Computed values

PBE predicts that the point defect v<sub>Sn</sub><sup>0</sup> (site 2 of 4) in ordered Sn<sub>0.5</sub>Ge<sub>0.5</sub> (space group P3m1, no. 156) (32-atom simulation cell) has an average DOS within approximately ±0.4 eV of the Fermi level of 0.307 states/eV per atom.
r2SCAN predicts that the point defect N<sub>C</sub><sup>0</sup> in Nb<sub>3</sub>CN<sub>2</sub> (space group Amm2, no. 38) (30-atom simulation cell) has an average DOS within approximately ±0.4 eV of the Fermi level of 0.355 states/eV per atom.
PBE predicts that the point defect v<sub>As</sub><sup>0</sup> (8-fold site) in Zr<sub>2</sub>As<sub>3</sub>Se (space group P4mm, no. 99) (24-atom simulation cell) has an average DOS within approximately ±0.4 eV of the Fermi level of 0.271 states/eV per atom.
PW91+SOC predicts that the point defect B<sub>C</sub> in Nb<sub>2</sub>CAs MAX phase (space group P6<sub>3</sub>/mmc, no. 194) (25% B doping) has an average DOS within approximately ±0.4 eV of the Fermi level of 0.323 states/eV per atom.
revTPSS predicts that TaNbO<sub>3</sub> (space group Cm, no. 8) has an average DOS within approximately ±0.4 eV of the Fermi level of 0.226 states/eV per atom.
PBEsol gives the point defect v<sub>Ru</sub><sup>0</sup> in Fe<sub>7</sub>Ru (space group Im-3m, no. 229) (32-atom simulation cell) an average DOS within approximately ±0.4 eV of the Fermi level of 1.021 states/eV per atom, a spin polarisation in the vicinity of the Fermi level of 22.80 % and a highest spin magnetic moment among all atomic sites of 2.461 Bohr magnetons.
LDA predicts that Z-phase NbCrN (at a (001) biaxial strain of -1.2%) has an average DOS within approximately ±0.4 eV of the Fermi level of 0.371 states/eV per atom.
PBE predicts that the point defect v<sub>S</sub><sup>0</sup> in zirconium carbosulfide MAX phase (32-atom simulation cell) has an average DOS within approximately ±0.4 eV of the Fermi level of 0.267 states/eV per atom.
PBEsol gives the point defect O<sub>N</sub> in Hf<sub>3</sub>AlN (space group Cmcm, no. 63) (1/6 substitution) an average DOS within approximately ±0.4 eV of the Fermi level of 0.487 states/eV per atom.
r2SCAN predicts that Ti<sub>2</sub>TaVSi<sub>8</sub> (space group C222, no. 21) has an average DOS within approximately ±0.4 eV of the Fermi level of 0.291 states/eV per atom.
r2SCAN+rVV10 gives the point defect P<sub>O</sub> (next to 2 Ti) in Y<sub>3</sub>TiO<sub>6</sub> (space group P-62m, no. 189) (8.33% P doping) an average DOS within approximately ±0.4 eV of the Fermi level of 0.278 states/eV per atom, a spin polarisation in the vicinity of the Fermi level of 50.62 %, a net spin magnetization integrated over the cell of 0.761 Bohr magnetons and a highest spin magnetic moment among all atomic sites of 0.310 Bohr magnetons.
PBEsol predicts that Co substituting for Ni in TiNiSi2 (space group P4/mmm) (1 in 8) has an average DOS within approximately ±0.4 eV of the Fermi level of 0.544 states/eV per atom.
PBE predicts that PtAg2Au3 (space group P4mm) has an average DOS within approximately ±0.4 eV of the Fermi level of 0.352 states/eV per atom.
r2SCAN gives the point defect Sn<sub>Al</sub> in MgAu<sub>2</sub>Al (space group P6<sub>3</sub>/mmc, no. 194) (1/8 substitution) an average DOS within approximately ±0.4 eV of the Fermi level of 0.208 states/eV per atom.
PBE predicts that the point defect Ga<sub>Al</sub> in Pt<sub>2</sub>CuAl (space group P4/mmm, no. 123) (1/8 substitution) has an average DOS within approximately ±0.4 eV of the Fermi level of 0.226 states/eV per atom.
PW91 gives a sheet of PbSi3C3Sn (remark: doubtful) an average DOS within approximately ±0.4 eV of the Fermi level of 0.205 states/eV per atom.